{"formula": "adsorbate-free Ir (111) facet", "case": "O atom (in O3Ru; bonded to Ru, and to Ir of the surface; one of 2 alike) of the adsorbed product of the step RuO4 → RuO3* + O*, adsorbed at a surface density of 0.98 × 10¹⁴ per cm²", "xc": "r²SCAN+rVV10", "remark": "the product may have lower forms", "oxygen–ruthenium bond length [Å]": 1.82, "O–Ir(surf) bond length [Å]": 1.99, "height along the surface normal, measured from the adsorbate-free slab's topmost heavy atom [Å]": 2.0}
{"formula": "clean GaAs(110) slab", "case": "O atom (bonded to Ru) of intact adsorbed RuO4, adsorbed at a surface density of 0.74 × 10¹⁴ per cm²", "xc": "r²SCAN+rVV10", "remark": "partly dissociated, with a bond stretched by over 18%; a bond of the surface opens", "oxygen–ruthenium bond length [Å]": 1.65, "height along the surface normal, measured from the adsorbate-free slab's topmost heavy atom [Å]": 2.8}